Computed values

Compound & Space group & System & Method & Coherence fraction κ_C/κ_L at room temperature (MLIP, BTE) [%] & Fraction of the scattering of heat-carrying phonons arising from four-phonon (4ph) processes at room temperature in a Boltzmann transport calculation with a machine learning interatomic potential (MLIP) [%] & Λ at κ_cum/κ_L = 0.5 (MLP-based phonon BTE, 300 K) [nm] \\
\hline
Pb2TeO5 & C2/c & temperature: 300 & Boltzmann equation in PET-MAD, on a structure that the potential relaxed and DFT didn't & 30 & 14 & 2.1 \\
BaSr2GeO5 & I4/mcm & temperature: 300 & Boltzmann equation in PET-MAD, on a structure that the potential relaxed and DFT didn't & 21 & 13 & 7.6 \\
Be3CrO6 & P31m & temperature: 300 & Boltzmann equation in PET-MAD, on a structure that the potential relaxed and DFT didn't & 5 & 7 & 30.3 \\
sodium metaantimonate & Cmcm & temperature: 300 & Boltzmann equation in PET-MAD, on a structure that the potential relaxed and DFT didn't & 2 & 11 & 22.5 \\